{"formula": "In4AuNi", "sg": "P4/mmm, tetragonal", "xc": "r²SCAN", "interband ε2 (3 eV)": 11, "interband ε2 (5 eV)": 4.3}
{"formula": "Cu2Tl3O4", "sg": "C2/c, monoclinic", "xc": "HSE", "sizes of the largest moments within atomic spheres (Cu) [μB]": 0.68}
{"formula": "Ta2SrFr2O7", "sg": "I4/mmm, tetragonal", "xc": "HSE", "theoretical band gap [eV]": 3.56}
{"formula": "H9Si3N", "sg": "P-1, triclinic", "xc": "r2SCAN+rVV10", "distance to the next valence band [eV]": 0.27}
{"formula": "Bi3Sr7O2", "sg": "I4/mmm, tetragonal", "xc": "r2SCAN+rVV10", "bulk modulus [GPa]": 41}
{"formula": "PdMnCl6", "sg": "P-31m, trigonal", "xc": "r2SCAN+U+rVV10", "distance to the next valence band of its spin [eV]": 0.00}
{"formula": "MnCuLa2Se5", "sg": "Cmc21, orthorhombic", "xc": "r²SCAN", "volume [Å³ per atom]": 23.7}
{"formula": "NpRa2NaO6", "sg": "Fm-3m, cubic", "xc": "r²SCAN", "distance to the next valence band [eV]": 0.00}
{"formula": "C6H2Cl4InN2S4", "sg": "Cmcm", "xc": "r2SCAN+rVV10 shifted to the HSE06 gap", "theoretical onset above band gap [eV]": 0.06, "onset of direct absorption at 10 per μm [eV]": 0.93, "direct absorption at 589 nm [per μm]": 0.42, "efficiency of an ideal solar cell 0.5 μm thick by direct absorption [%]": 21.9}
{"formula": "SnZr6Sb", "sg": "Amm2, orthorhombic", "xc": "r²SCAN", "interband ε2 (0.5 eV)": 65, "interband ε2 (0.75 eV)": 49, "interband ε2 (1 eV)": 43, "interband ε2 (1.25 eV)": 30, "interband ε2 (1.5 eV)": 25, "interband ε2 (2 eV)": 23}
{"formula": "CoMgO2", "sg": "P21/m, monoclinic", "xc": "r2SCAN+U", "hole mass (along b) [m_e]": 3.5, "hole mass (at 16° from c) [m_e]": 13, "hole mass (at 16° from the normal to the bc plane) [m_e]": 32}
{"formula": "Pb2NaICl4", "sg": "C2/m, monoclinic", "xc": "r2SCAN+rVV10", "field gradient Vzz (Na) [×10²¹ V/m²]": 0.53, "field gradient's asymmetry (Na)": 0.16, "quadrupole coupling size (Na) [MHz]": 1.33, "highest NQR line (Na) [MHz]": 0.667, "field gradient Vzz (Pb) [×10²¹ V/m²]": 16.0, "field gradient's asymmetry (Pb)": 0.32}
{"formula": "AuHf5Sb3", "sg": "P63/mcm, hexagonal", "xc": "r²SCAN", "unscreened plasma energy of free electrons [eV]": 3.03, "least unscreened plasma energy over polarisations [eV]": 2.43, "lowest plasmon [eV]": 17.65, "sunlight absorbed by an opaque piece [%]": 44, "daylight through a 10 nm film [%]": 24, "width of hyperbolic range [eV]": 0.00}
{"formula": "La2YSn", "sg": "P4/mmm", "case": "119Sn Mössbauer spectrum", "xc": "r²SCAN", "isomer shift against CaSnO3 or SnO2 (Sn) [mm/s]": 1.71, "quadrupole splitting (Sn) [mm/s]": 0.13, "field gradient Vzz (Sn) [×10²¹ V/m²]": -1.62, "field gradient's asymmetry (Sn)": 0.00}
{"formula": "Np2BaRb2O7", "sg": "I4/mmm, tetragonal", "xc": "r2SCAN+U", "mean Bader basin volume (Rb) [Å³]": 26.5, "mean Bader basin volume (Ba) [Å³]": 23.1, "mean Bader basin volume (Np) [Å³]": 15.0, "mean Bader basin volume (O) [Å³]": 15.7}
{"formula": "AgCu2SiS4", "sg": "I-42m", "xc": "r²SCAN", "mean Bader basin volume (Ag) [Å³]": 20.2, "mean Bader basin volume (Cu) [Å³]": 13.3, "mean Bader basin volume (Si) [Å³]": 6.0, "mean Bader basin volume (S) [Å³]": 24.1}
{"formula": "CuIrRuSi", "sg": "F-43m, cubic", "xc": "r²SCAN", "reflectance (450 nm) [%]": 50, "reflectance (550 nm) [%]": 44, "reflectance (633 nm) [%]": 45, "reflectance (650 nm) [%]": 46}
{"formula": "Sn2NbHf3C2", "sg": "P3m1, trigonal", "xc": "r²SCAN", "mean Bader charge (Hf) [e]": 1.63, "mean Bader charge (Nb) [e]": 1.26, "mean Bader charge (Sn) [e]": -0.91, "mean Bader charge (C) [e]": -2.17}
{"formula": "RhMo2Ta3", "sg": "Cmmm, orthorhombic", "xc": "r²SCAN", "mean Bader charge (Ta) [e]": 0.83, "mean Bader charge (Mo) [e]": -0.56, "mean Bader charge (Rh) [e]": -1.38}
{"formula": "Al2GaPd8", "sg": "Immm, orthorhombic", "xc": "r²SCAN", "states at the Fermi level per eV per atom of its element (Pd 4d)": 0.22, "states at the Fermi level per eV per atom of its element (Ga 4s)": 0.11, "states at the Fermi level per eV per atom of its element (Ga 4p)": 0.23, "states at the Fermi level per eV per atom of its element (Al 3p)": 0.28}
{"formula": "Ba6O5F", "sg": "C2/m", "xc": "r²SCAN", "permittivity at 633 nm (ε1)": 1.4, "permittivity at 633 nm (ε2)": 0.19}
{"formula": "Ba2EuO3Br", "sg": "P4/nmm", "xc": "r2SCAN shifted to the HSE06 gap", "refractive index at 589 nm (across c)": 1.87, "refractive index at 589 nm (along c)": 1.85}
{"formula": "Au2LaO4", "sg": "C2/c, monoclinic", "xc": "r²SCAN", "electrons per atom (filled shells, O 2p)": 4.9, "band centre from the valence band top (filled shells, O 2p) [eV]": -4.06}
{"formula": "C10H5F5Fe", "sg": "P21/m, monoclinic", "xc": "r2SCAN+rVV10", "electron density of states mass [m_e]": 9.3, "effective density of conduction states at 300 K [per cm³]": 7.1e+20, "distance to the next conduction band [eV]": 0.00, "hole density of states mass [m_e]": 40, "effective density of valence states at 300 K [per cm³]": 6.3e+21, "distance to the next valence band [eV]": 0.00}
{"formula": "InPtTi2", "sg": "P4/mmm, tetragonal", "xc": "r²SCAN", "mean Bader charge (Ti) [e]": 1.17, "mean Bader charge (Pt) [e]": -1.99, "mean Bader charge (In) [e]": -0.36}
{"formula": "Co2Sr3O4Cl2", "sg": "I4/mmm, tetragonal", "xc": "r2SCAN+U", "gap slope with pressure [meV/GPa]": -8.1, "theoretical gap slope with log volume [eV]": 0.52, "theoretical least direct gap slope with log volume [eV]": 1.10, "log moment slope with log volume": 0.06, "hydrostatic bulk modulus [GPa]": 64.0}
{"formula": "GaZn2Co5B2", "sg": "P4/mbm, tetragonal", "xc": "r²SCAN", "states at the Fermi level per eV per atom of its element (Co 3d)": 0.60, "states at the Fermi level per eV per atom of its element (Zn 3d)": 0.014, "states at the Fermi level per eV per atom of its element (Ga 4s)": 0.010, "states at the Fermi level per eV per atom of its element (Ga 4p)": 0.16, "states at the Fermi level per eV per atom of its element (B 2p)": 0.14}
{"formula": "AuAg6Pd", "sg": "P4/mmm, tetragonal", "xc": "r²SCAN", "remark": "metallic, and in good metals electrons carry most of the heat", "bulk over shear modulus": 3.19, "longitudinal sound speed [km/s]": 3.79, "transverse sound speed [km/s]": 1.78, "mean sound speed [km/s]": 2.01, "Debye temperature [K]": 233, "minimum lattice thermal conductivity [W/(m K)]": 0.62}
{"formula": "Fe2YSi2B", "sg": "P4/mmm, tetragonal", "xc": "r²SCAN", "reflectance (450 nm) [%]": 40, "reflectance (550 nm) [%]": 43, "reflectance (633 nm) [%]": 49, "reflectance (650 nm) [%]": 49}
{"formula": "ordered Ta2.5Nb0.5Mo2", "sg": "P4/mmm, tetragonal", "xc": "r²SCAN", "shear modulus [GPa]": 63.1, "Young's modulus [GPa]": 173, "Poisson ratio": 0.37, "density [g/cm³]": 13.6, "hydrostatic bulk modulus [GPa]": 225, "universal anisotropy index": 0.49}
{"formula": "Mo2V3Nb2", "sg": "R-3m, rhombohedral", "xc": "r²SCAN", "mean Bader charge (Nb) [e]": 0.22, "mean Bader charge (V) [e]": 0.42, "mean Bader charge (Mo) [e]": -0.84}
{"formula": "AlInPd2Ba", "sg": "P4/nmm, tetragonal", "xc": "r²SCAN", "reflectance (450 nm) [%]": 49, "reflectance (550 nm) [%]": 70, "reflectance (633 nm) [%]": 71, "reflectance (650 nm) [%]": 71}